DFT-HSE06 predicts that a neutral Ni vacancy (4-fold site) in CoNi5S8 in I-4m2 (28-atom cell) has an average DOS within approximately ±0.4 eV of the Fermi level of 0.302 states/eV per atom.

DFT-PBEsol gives MnIr5Sn6 in P-31m (middle pair) an average DOS within approximately ±0.4 eV of the Fermi level of 0.508 states/eV per atom, a degree of spin polarisation around EF of -9.29 %, a net spin magnetic moment per cell of 6.038 μB, a largest local spin magnetic moment μ_spin of 3.232 μB and an energy of the pair relative to the two isolated defects of -0.309 eV.

DFT-PBEsol predicts that a P_N center (site 3 of 3) in Ti5NbC3N3 in P3m1 (1 in 12) has an average DOS within approximately ±0.4 eV of the Fermi level of 0.340 states/eV per atom.

DFT-PBEsol gives an O_F center in Rb2NbF6 in P-3m1 (5.56% O) (remark: doubtful: it relaxed to a cell whose proportions differ from the given one's by over 8%) an average DOS within approximately ±0.4 eV of the Fermi level of 0.711 states/eV per atom.

optPBE-vdW gives a Ta_Sc center in rock-salt ScS in Fm-3m (1 in 16) an average DOS within approximately ±0.4 eV of the Fermi level of 0.608 states/eV per atom.

DFT-HSE06 predicts that Ta substituting for Y in Mg3Y3Ir2Zn in P31m (1 in 9) has an average DOS within approximately ±0.4 eV of the Fermi level of 0.559 states/eV per atom.

r2SCAN-L predicts that MnFe5Co6 in Immm has an average DOS within approximately ±0.4 eV of the Fermi level of 0.502 states/eV per atom, a degree of spin polarisation around EF of -42.82 % and a largest local spin magnetic moment μ_spin of 3.361 μB.

LDA+SOC gives a Bi_Te center in UAsTe in P4/nmm (1 in 8) an average DOS within approximately ±0.4 eV of the Fermi level of 1.913 states/eV per atom, a net spin magnetic moment per cell of 12.16 μB, a largest local spin magnetic moment μ_spin of 1.520 μB and a largest orbital moment magnitude on any atom of 2.654 μB.

DFT-PBEsol predicts that a Zr_Sc center in Sc2IrCu in Fm-3m (1 in 16) has an average DOS within approximately ±0.4 eV of the Fermi level of 0.610 states/eV per atom.

DFT (LDA) predicts that Mo2Mn2CrFe in C2/m has an average DOS within approximately ±0.4 eV of the Fermi level of 1.289 states/eV per atom.

DFT-r2SCAN predicts that La2Pt6PdB in R-3m has an average DOS within approximately ±0.4 eV of the Fermi level of 0.519 states/eV per atom.

DFT-HSE06 predicts that a Mn_Cu center in CuZrP2 in P4/nmm (1 in 8) has an average DOS within approximately ±0.4 eV of the Fermi level of 0.244 states/eV per atom, a degree of spin polarisation around EF of -9.54 %, a net spin magnetic moment per cell of 3.543 μB and a largest local spin magnetic moment μ_spin of 3.806 μB.

TM predicts that TiF3 in Pm-3m has an average DOS within approximately ±0.4 eV of the Fermi level of 0.549 states/eV per atom, a degree of spin polarisation around EF of 98.07 % and a largest local spin magnetic moment μ_spin of 0.914 μB.

DFT-r2SCAN gives Pb substituting for In in AuIn in P63/mmc (1 in 16) an average DOS within approximately ±0.4 eV of the Fermi level of 0.367 states/eV per atom.

r2SCAN+rVV10 predicts that a Pd_Al center in AlB2 in P6/mmm (1 in 24) has an average DOS within approximately ±0.4 eV of the Fermi level of 0.128 states/eV per atom.

DFT-r2SCAN predicts that a neutral v_Ag center (site 3 of 7) in AuAg14Bi in Amm2 (32-atom cell) has an average DOS within approximately ±0.4 eV of the Fermi level of 0.285 states/eV per atom.

DFT-HSE06 predicts that a neutral Va_O center (site 1 of 2) in Mo2VO6 in P42/mnm (36-atom cell) has an average DOS within approximately ±0.4 eV of the Fermi level of 0.081 states/eV per atom, a degree of spin polarisation around EF of 63.06 %, a net spin magnetic moment per cell of 10 μB and a largest local spin magnetic moment μ_spin of 1.533 μB.

DFT-r2SCAN gives Zr6NbRh5 in C2/m an average DOS within approximately ±0.4 eV of the Fermi level of 0.716 states/eV per atom.

DFT-r2SCAN predicts that a neutral v_Te center in TiPd9Te2 in P4/mmm (24-atom cell) has an average DOS within approximately ±0.4 eV of the Fermi level of 0.775 states/eV per atom.

MS-PBEl predicts that Nb2Pt2S7Br in P3m1 (middle pair) (remark: doubtful: the average over energy may be far from the value at the Fermi level itself, and can even change the other way) has an average DOS within approximately ±0.4 eV of the Fermi level of 0.390 states/eV per atom.

r2SCAN+SOC predicts that a Ga_Al center (8-fold site) in CoAgAl3 in P3m1 (1 in 18) has an average DOS within approximately ±0.4 eV of the Fermi level of 0.299 states/eV per atom.

DFT-PBEsol predicts that Pt substituting for Fe (next to 12 Ni) in MnFe3Ni8 in F222 (1 in 9) has an average DOS within approximately ±0.4 eV of the Fermi level of 1.110 states/eV per atom, a degree of spin polarisation around EF of -31.24 %, a net spin magnetic moment per cell of 45.55 μB and a largest local spin magnetic moment μ_spin of 2.901 μB.

r2SCAN+rVV10 predicts that Fe substituting for Mn in MnGa12 in Im-3 (1 in 4) has an average DOS within approximately ±0.4 eV of the Fermi level of 0.383 states/eV per atom, a degree of spin polarisation around EF of -16.56 %, a net spin magnetic moment per cell of 10.82 μB and a largest local spin magnetic moment μ_spin of 3.460 μB.

MS-PBEl gives a neutral Va_Pt center (site 1 of 4) in VMoPt4Si6 in Pm (24-atom cell) an average DOS within approximately ±0.4 eV of the Fermi level of 0.265 states/eV per atom.